Simulation summary

HSE06 on r²SCAN geometries predicts that an O atom (bonded to 2 Ga and 1 Zn; to 2 Ga and 2 Zn without the defect; 2.44 Å from the defect) at an O vacancy holding one H (charge -1; as H on metal; the missing O was bonded to 1 In, 1 Ga and 2 Zn; nearest metals Zn at 1.6 Å, In at 2.0 Å, In at 2.2 Å, Zn at 2.3 Å and Ga at 3.0 Å) in amorphous indium gallium zinc oxide with an atomic ratio of In:Ga:Zn = 4:2:3 (remark: such values missed their lab check; a learned potential made the glass; it may ionize in a larger cell; metals trap two of the electrons, and in HSE06 such forms are almost never as stable as charge +1) has a ¹⁷O C_Q of 4.94 MHz.
HSE06 on r²SCAN geometries gives an O atom (bonded to 2 Ga and 2 Zn; 3.33 Å from the defect) at an O vacancy (charge 0; the missing O was bonded to 1 Ga and 2 Zn; nearest metals Zn at 1.4 Å, Ga at 1.5 Å, Zn at 2.2 Å, Ga at 3.2 Å and Ga at 3.5 Å) in amorphous gallium-zinc oxide (1:2 Ga:Zn) (remark: such values missed their lab check; a learned potential made the glass) a ¹⁷O C_Q of 3.80 MHz.
r2SCAN meta-GGA predicts that SnO2 (P42/mnm) with H on 2.08% of the O sites (1.1×10²¹ cm⁻³) (periodic array of neutral dopants, at the undoped r2SCAN lattice, no spin-orbit coupling) (remark: not checked against measurements) has a number of delocalised electrons contributed per dopant of 1.
rev-vdW-DF2//r²SCAN+rVV10 predicts that the etch reaction CuI(s) + TMEDA(g) → CuI(TMEDA)(g) (TMEDA = tetramethylethylenediamine) of solid CuI in F-43m (remark: only r2SCAN+rVV10 has a lab check's verdict) has a ΔE<sub>rxn</sub> per atom removed (overall reaction) of 0.30 eV.
LAK on r²SCAN geometries predicts that an O atom (bonded to 2 In and 1 Ga; to 2 In, 1 Ga and 1 Zn without the defect; 2.83 Å from the defect) at an O vacancy (charge 0; the missing O was bonded to 1 In, 1 Ga and 2 Zn; nearest metals In at 1.7 Å, Ga at 1.7 Å, Zn at 2.4 Å, Zn at 2.8 Å and In at 3.6 Å) in amorphous InGaZnO4 (remark: such values missed their lab check; a learned potential made the glass; the sign means little, as η is near 1) has a ¹⁷O C_Q of 3.43 MHz.
PBEsol + Landauer transport predicts that W at the (11-22)[1-100] symmetric tilt grain boundary in hcp Ru (substituting for Ru, 4.23 solute atoms per nm²) (remark: the same calculation in r2SCAN missed its lab check on pure metals' clean boundaries; may not be converged) has an additional specific resistance due to the solute of 0.13 fΩ m², an ASR (area-specific resistance) of 0.523 fΩ m², a mean reflection coefficient for electrons of 46.6 % and a specific Landauer conductance (per unit area) of 0.8917 ×10¹⁵ S/m².
HSE06 hybrid DFT predicts that an aluminum-on-lithium substitution in ferroelectric LiTaO<sub>3</sub> (Δμ<sub>i</sub> = 0 for all elements, relative to the elemental phases) (remark: not checked against measurements) has a defect formation energy E^f for a mid-gap Fermi level of -2.84 eV, a thermodynamically stable charge state at E<sub>F</sub> = E<sub>VBM</sub> + E<sub>g</sub>/2 of 2 e and a formation energy E<sub>f</sub> of the defect with charge +2 for a Fermi level at the top of the valence band of -8.32 eV.
r²SCAN+rVV10 gives aniline adsorbed on aminated monoclinic HfO2(001), with 3.8 bridging NH2 and 3.8 bridging OH per nm² (associative (non-dissociative) adsorption at 0.95 nm⁻²) (remark: the surface is metastable, as it has a lower form) a shortest N-Hf bond length between adsorbate and surface of 2.56 Å, a shortest hydrogen bond donated by the adsorbate's N-H group, H···O distance of 2.04 Å, a largest change in carbon-nitrogen bond length on adsorption of 0.029 Å and a largest change in nitrogen-hydrogen bond length on adsorption of 0.016 Å.
r²SCAN+rVV10 gives atomic F adsorbed on GaN(0001), with H on three in four of the top Ga atoms (coverage 0.95 per nm²) (remark: a self-trapped state could be lower; the gap nearly closes, so it's sensitive to the cell and method; the slab has an unscreened polarization field; at best metastable, as a reacted form is lower in r2SCAN+rVV10) an energy cost of deforming the surface to its adsorbed geometry of 0.59 eV, an interaction energy of the deformed adsorbate and surface of -3.62 eV, an E<sub>ads</sub>,nl (nonlocal dispersion part of the adsorption energy) of -0.07 eV, a change in vibrational zero-point energy (ZPE) due to adsorption of 0.05 eV and a highest harmonic vibrational frequency of the adsorbate of 650 cm-1.
r²SCAN+rVV10 gives wurtzite-structure GaN containing 8.33 at.% zinc and 4.17 at.% niobium relative to total cations (no applied stress, one SQS realization with cell contents Ga<sub>42</sub>Zn<sub>4</sub>Nb<sub>2</sub>N<sub>48</sub>) (remark: not checked against measurements) a longitudinal acoustic velocity along c (open circuit) of 7.84 km/s.
r²SCAN+rVV10 predicts that the clean Mo(100) surface after uptake of 7.6 S atoms/nm² (surface unit cell of 0.79 nm²) (remark: from a provisional projection; r2SCAN+rVV10's magnetism here may be an artefact) has a mean ICOHP per S-Mo bond, added S with 5 Mo neighbors of -2.45 eV and a mean sulfur–molybdenum bond order (ICOBI) for added sulfur bound to 5 Mo of 0.38.
transition-state theory on HSE06-D3(BJ)//r²SCAN+rVV10 predicts that the reaction O-H* + Ru(tmm)(CO)3 → O-Ru(CO)3(tmm·H)* (Ru(tmm)(CO)3 = tricarbonyl(trimethylenemethane)ruthenium) at a full inhibitor layer of aniline (bound by aniline → C6H6N* + H*; 1.4 per nm²) on dried amorphous SiO2, with strained, exposed Si and 1.4 free OH per nm² (1.45 nm² cell, gas at 10 Pa) (remark: not checked against measurements; a higher saddle may lie on the way; an unconfirmed saddle; one patch of a glass that a learned potential made; the product can fall back, so it assumes a further step that takes 1 s; the slab has a lower form; with estimated vibrations) has a lg(r<sub>net</sub> / s⁻¹) per site, competing pathways excluded, T = 150 °C of -8.5, a lg(r<sub>net</sub> / s⁻¹) per site, competing pathways excluded, T = 250 °C of -9.4 and a lg(r<sub>net</sub> / s⁻¹) per site, competing pathways excluded, T = 350 °C of -10.1.
HISS + transition-state theory with a kT/h prefactor gives a regular In-O bond near the interface of amorphous SiO2 on amorphous InGaZnO4 (model 2) (0.2 Å into the amorphous SiO2 from interface 2, total charge 0, reaction: In-O + H2O → In-OH + H-O) (remark: one path at one site in one model; the bonds that change differ from those named; the reactants have a lower arrangement; not checked against measurements) an order of magnitude, log10(k/s⁻¹), of the forward rate with zero-point vibrational energy correction at 125 °C of 3.5 and an order of magnitude, log10(k/s⁻¹), of the forward rate with zero-point vibrational energy correction at 400 °C of 7.6.
optB88-vdW//rev-vdW-DF2 gives CCHCHCHCCHCH<sub>2</sub>CO(ads) on Rh(111) (remark: the same calculation in rev-vdW-DF2 missed its lab check) a ΔE<sub>f</sub> (vs. CH<sub>4</sub>(g), H<sub>2</sub>O(g), H<sub>2</sub>(g)) of 7.46 eV.
scalar-relativistic r²SCAN gives an isolated neutral F–Pb atom pair (lowest-energy electronic solution found, vs. two non-interacting atoms) (remark: not checked against measurements; lacks spin-orbit coupling, which matters here) an interaction potential at an internuclear distance of 1.5 Å of 2.917 eV, an interaction potential at an internuclear distance of 1.6 Å of -0.598 eV and an interaction potential at an internuclear distance of 1.8 Å of -3.867 eV.
DFT (PBEsol) predicts that Sc-doped rutile TiO<sub>2</sub> with 2 Sc replacing Ti and 1 O vacancy per 8 formula units (film orientation: (110), biaxial strain: +2%, space group: Cm, configuration: lowest in energy found, axes: ideal rutile cell with a ≤ b) (remark: the same calculation in r2SCAN+rVV10 missed its lab check; functionals disagree on whether it's polar; for one orientation of the dopants; the cell is polar, so this may be a frozen ferroelectric's response; r2SCAN+rVV10 missed a lab check of how strain shifts anatase's soft mode; undoped rutile TiO2 comes out much too soft) has a soft-mode frequency along the a axis of 103 cm-1, a soft-mode frequency along the b axis of 103 cm-1, a polar soft-mode frequency ω<sub>SM</sub> along c of 196 cm-1, a ratio of the soft-mode dielectric strength to the ionic permittivity along a of 0.71, a relative weight of the soft mode in the phonon part of the permittivity (E ∥ b) of 0.78 and a relative contribution of the soft mode to the lattice dielectric constant along c of 0.28.
transition-state theory on HSE06-D3(BJ)//r²SCAN+rVV10 predicts that the reaction O-[C3H9Si]* + MoO2Br2 → O-MoO2Br* + [C3H9Si]Br at a full inhibitor layer of (dimethylamino)trimethylsilane (bound by SiMe3(NMe2) + H* → SiC3H9* + C2H7N; 2.7 per nm²), less one molecule per cell, on a-Al<sub>2</sub>O<sub>3</sub> with a surface OH coverage of 7.2 per nm² (1.11 nm² slab cell, gas phase at 10 Pa) (remark: not checked against measurements; one patch of a glass that a learned potential made; the slab has a lower form; with estimated vibrations) has a lg(r<sub>net</sub> / s⁻¹) per site, competing pathways excluded, T = 250 °C of -2.7, a lg(r<sub>net</sub> / s⁻¹) per site, competing pathways excluded, T = 400 °C of -0.5 and a lg(r<sub>net</sub> / s⁻¹) per site, competing pathways excluded, T = 550 °C of -0.4.
PBE0-D3(BJ) gives the gas-phase reaction In(OiPr)3 + H2O → In(OH)(OiPr)2 + iPrOH (remark: not checked against measurements) an enthalpy of reaction at 298 K of 6.6 kJ/mol and a reaction entropy change at 298 K, 1 bar of 49 J/(mol K).
PBE0-D3(BJ)//ωB97X-D3(BJ) predicts that the gas-phase dissociative ionization e⁻ + SiMe2F(NHSiMe3) → SiMe2F + NHSiMe3⁺ (rearranged) + 2 e⁻ (remark: not checked against measurements) has a thermodynamic threshold energy at 0 K of 10.57 eV.
r²SCAN + a Boltzmann size-effect model gives Au (J ∥ [1-10] on (110), single crystal, Fuchs-Sondheimer-type diffuse surfaces with p = 0) a ρ<sub>film</sub> (5 nm, 295 K) of 10.9 micro-ohm cm, a ρ<sub>film</sub> (10 nm, 295 K) of 7.04 micro-ohm cm and a ρ<sub>film</sub> (20 nm, 295 K) of 4.94 micro-ohm cm.
detailed balance with unit sticking on optB88-vdW//rev-vdW-DF2 predicts that SiCl<sub>2</sub>/C54-TiSi<sub>2</sub>(111) (Si-terminated) (remark: the same calculation in rev-vdW-DF2 missed its lab check on binding energies) has a log₁₀ of the desorption rate coefficient in s⁻¹ at 200 °C of -2.7, a log₁₀ of the desorption rate coefficient in s⁻¹ at 300 °C of 0.6 and a log₁₀ of the desorption rate coefficient in s⁻¹ at 400 °C of 2.9.
CCSD(T)//ωB97X-D3(BJ) gives the gas-phase dissociation SeH(NMe2) → SeH + NMe2 (remark: not checked against measurements) a bond dissociation energy at 0 K of 2.05 eV.
r²SCAN with HSE06 band edges gives a bismuth-on-silicon substitution in ordered Ge<sub>0.25</sub>Si<sub>0.75</sub> in P-4m2 (ordered alloy, Wyckoff position 2g with 2 Si and 2 Ge neighbors at an average distance of 2.38 Å, chemical potentials of the pure elements) (remark: not checked against measurements) a defect formation energy E^f for a mid-gap Fermi level of 1.28 eV and a thermodynamically stable charge state at E<sub>F</sub> = E<sub>VBM</sub> + E<sub>g</sub>/2 of 1 e.
ωB97M-V/C-PCM//B3LYP-D4 predicts that Ge–O bond cleavage in GeCl<sub>2</sub>(OH)-OGeH<sub>3</sub> (a cluster model of GeO<sub>2</sub>) by HF in aqueous solution (3 additional explicit water molecules, 1 M etchant, associative mechanism) (remark: this method missed its lab check; the vibrations don't confirm a saddle) has a free energy of the third transition state (Ge-O bond breaking) with respect to the isolated reactants at 25 °C of 36.0 kJ/mol.
DFT-LDA predicts that polar orthorhombic (Pca21) ZrO<sub>2</sub> with Ba on 6.25% of the cation sites and compensating vacancies on 3.12% of the O sites (Zr<sub>30</sub>Ba<sub>2</sub>O<sub>62</sub> SQS (one configuration), (111) film, in-plane strain +2% biaxial, single domain, long axis labelled 1, polarization axis labelled 3 with its sense taken from the fluorite parent) (remark: not checked against measurements; the polar phase is strongly distorted) has a piezoelectric charge constant d<sub>33</sub>,f of a clamped film, perpendicular to the film plane of 0.23 pm/V.
r2SCAN meta-GGA predicts that one impact of a neutral 25 eV Ar atom on initially bare Cu(111), after adding 9.1 Cl per nm² (incident along the normal, on a line that passes 0.30 Å from Cu 0.5 Å below the top and 1.30 Å from Cu 2.5 Å below the top, slab at 0 K, at the moment of the greatest force on the projectile) (remark: not checked against measurements; one trajectory, not a mean) has a potential energy relative to the slab at rest and the projectile at infinity of 16.23 eV.
r²SCAN+rVV10 gives HfCl4 adsorbed on a full inhibitor layer of dichlorodimethylsilane (bound by SiMe2Cl2 → SiC2H6* + 2 Cl*; 2.0 per nm²) on bare tungsten(110) (1.48 nm² surface unit cell) (remark: not checked against measurements; the inhibitors move aside, over an unknown barrier) a molecular E<sub>ads</sub>, negative for exothermic adsorption of -1.15 eV.
ωB97M-V//ωB97X-D3(BJ) gives the gas-phase ion-pair formation e⁻ + SiCl(OMe) → SiCl⁺ + OCH3⁻ + e⁻ (remark: not checked against measurements) a thermodynamic threshold energy at 0 K of 10.48 eV.
scalar-relativistic PBE0 gives an isolated neutral Ca–Sc atom pair (lowest-energy electronic solution found, vs. two non-interacting atoms) (remark: not checked against measurements) an interaction potential at an internuclear distance of 0.5 Å of 894.5 eV, an interaction potential at an internuclear distance of 0.6 Å of 536.7 eV, an interaction potential at an internuclear distance of 0.7 Å of 327.9 eV, an interaction potential at an internuclear distance of 0.8 Å of 198.6 eV, an interaction potential at an internuclear distance of 0.9 Å of 125.9 eV and an interaction potential at an internuclear distance of 1 Å of 85.27 eV.
a collision-limit estimate on CCSD(T)//PBE0-D3(BJ) predicts that the gas-phase reaction Si(GeH3)(NMe2)3 → Si(NMe2)3 + GeH3 (remark: not checked against measurements) has a log10 of the upper-bound first-order rate constant (s⁻¹) in the high-pressure limit at 200 °C of -15.8, a log10 of the upper-bound first-order rate constant (s⁻¹) in the high-pressure limit at 300 °C of -9.7 and a log10 of the upper-bound first-order rate constant (s⁻¹) in the high-pressure limit at 400 °C of -5.4.
CCSD(T)//ωB97X-D3(BJ) gives the gas-phase dissociative ionization e⁻ + InMe2(AsH3) → InMe2 + AsH3⁺ + 2 e⁻ (remark: not checked against measurements) a thermodynamic threshold energy at 0 K of 9.87 eV.
RPBE//r²SCAN+rVV10 gives the reaction Si-H* + TaCl5 → Si-TaCl4* + HCl (ligand exchange on a hydrogen-ended surface) on Si(100)-2×1 slab with the dangling bond of every dimer atom saturated by one H (1.18 nm² surface cell) (remark: not checked against measurements) an E(TS) − E(adsorbed reactants) of 1.57 eV, an E<sub>TS</sub> relative to the separated reactants of 1.97 eV, a reverse energy barrier from the product state before desorption of 0.21 eV and a maximum rise in energy from any state to a later one on the full reaction and desorption profile of 1.97 eV.